First-principles data

[PBEsol on HSE06 geometries] SiO2/Si0.75Ge0.25(001) stack with the Si0.75Ge0.25 coherently strained to silicon, interstitial H (charge -1; 3.4 Å into the Si0.75Ge0.25 from the interface; nearest its centre are H at 0.0 Å, Si at 1.6 Å and Si at 2.4 Å) in a stack (remark: atoms' shifts narrowly missed their lab check; one small model of the interface; the alloy is an ordered stand-in): initial-state ΔBE(Si 2p) due to the defect (avg. of 2 atoms, higher ΔBE of 2 site types 2.8 Å from defect center) = -0.28 eV, defect-induced initial-state Si 2p core-level shift for one atom 3.0 Å from the defect center = -0.27 eV, defect-induced initial-state O 1s core-level shift for one atom 3.7 Å from the defect center = -0.30 eV, defect-induced initial-state Ge 2p core-level shift for one atom 4.2 Å from the defect center = -0.62 eV, defect-induced initial-state O 1s core-level shift for one atom 4.2 Å from the defect center = -0.28 eV, defect-induced initial-state Si 2p core-level shift for one atom 4.3 Å from the defect center = -0.24 eV
[harmonic transition-state theory on optB88-vdW//rev-vdW-DF2] HfHCl* → HfCl* + H* on Hf/N-terminated HfN(100) (remark: the same calculation in rev-vdW-DF2 missed its lab check on barriers; the program warned about an electronic state): log10 k_b (s⁻¹ per site, unit coverages) at 300 °C = 9.4
[rev-vdW-DF2] H-covered Si(001)-2×1, band of the Si-H stretch of SiH2 bonded to two Si (the lower in wavenumber of 2 such; one mode per cell) at the reacting site before the step H* + H* → H2(g) (with one atom from each of two neighbouring top atoms that aren't dimerised (SiH-H and GeH-H); each site atom also has an outer H), 2.4 nm² cell (remark: not checked against measurements): infrared band strength per cell for out-of-plane polarisation = 4.5 km/mol
[DFT-r2SCAN] indium gallium zinc oxide (InGaZnO4) (space group P2/m), substitutional vanadium impurity at the gallium site, with its cations ordered, in its lowest form at each charge (remark: the supercell may bias an open shell's anisotropy; not checked against measurements): lowest principal elastic dipole moment at charge +1 and E_F = E_v (positive sign: defect expands the lattice) = -0.6 eV, middle eigenvalue of the elastic dipole tensor, charge state +1, E_F at the valence band maximum (positive for lattice expansion) = 1.3 eV, elastic dipole tensor, max. principal value (q = +1, E_F at VBM, > 0 for expansion) = 6.7 eV
[r²SCAN ΔSCF on r²SCAN+rVV10 geometries] distorted cubic TaN(100) without adsorbates, N atom (bonded to N and O, and to Ta of the surface) of intact adsorbed N2O, coverage 0.65 per nm² (remark: its lab check passed, but had no case like this; the thin slab distorts; the surface is metastable, as it has a lower form; the slab is probably too thin, so it may be 0.4 eV off; at best metastable, as a reacted form is lower): binding energy E_b of the nitrogen 1s level with respect to the Fermi energy after calibration to one experimental line = 399.45 eV, XPS chemical shift of N 1s from the substrate component = 1.02 eV, N 1s XPS shift due to initial-state effects, measured from the substrate's own peak = 0.97 eV, final-state contribution to the N 1s core-level shift relative to the substrate peak = 0.05 eV
[DFT (LDA)] rutile TiO2 supercell (8 formula units) containing 1 oxygen vacancy and 2 Al substituting for Ti, lowest arrangement found, (110) film clamped to the lattice of IrO2, space group Cm, the ideal rutile cell's axes a ≤ b, single domain at 0 K and fixed strain (remark: the same calculation in r2SCAN+rVV10 missed its lab check; the cell is polar, so this may be a frozen ferroelectric's response; undoped rutile TiO2 comes out much too soft): smallest principal component of the static permittivity tensor = 29.3, median eigenvalue of the static permittivity tensor ε_s = 42.0, highest principal value of the static permittivity tensor = 43.2
[HSE06-D3(BJ)//r²SCAN+rVV10 with a ωB97M-V cluster correction] (OH + H)/Si0.5Ge0.5(100) (one Si–OH and one Ge–H per dimer, alternate sides of the row), etch step (*Ge)(*GeH)(*Si)Si(OH) + HF(g) + H2O(g) → (*Ge)(*GeH)(*Si)SiF + H2O(g) + H2O(g) (HF replacing OH, with H2O as the proton's relay), at the Si that starts bonded to O at 1.66, Si at 2.36, Ge at 2.40 and Ge at 2.47 Å, whose 1.66 Å bond breaks, 1.22 nm² cell (remark: not checked against measurements; one random arrangement of the alloy): combined adsorption energy E_ads of both molecules in the pre-reaction complex (negative if favourable) = -1.18 eV, ΔE (separated reactants → separated products) = -0.39 eV, energy of reaction from infinitely separated reactants to surface-bound products prior to desorption = -1.16 eV, desorption energy E_des of both gas-phase products = 0.77 eV
[DFT-PBEsol] an SnS-type monolayer of GeS, at +4% strain along the armchair axis with the other axis held, in a form with the polar displacement turned along the zigzag axis, on the polar form's lattice (remark: not checked against measurements): energy referenced to the polar state = 198.01 meV per 4-atom cell